First-principles data

r2SCAN meta-GGA predicts that an O atom (bonded to 3 In; 3.60 Å from the defect) at interstitial H (charge -1; as a hydroxyl; nearest metals Zn at 2.4 Å, In at 2.5 Å, Zn at 2.5 Å, Zn at 2.9 Å and Ga at 3.1 Å) in amorphous InGaZnO4 of low density (4.75 g/cm³) (remark: not checked against measurements; a learned potential made the glass; metals trap two of the electrons, and in HSE06 such forms are almost never as stable as charge +1; without the cell's charged background, about 0.2 eV higher per unit of positive charge; with the core hole its sign may differ) has an initial-state O 1s binding energy relative to the average for oxygen in the defect-free film of -0.02 eV and a defect-induced initial-state shift in the O 1s binding energy of the same atom of 0.05 eV.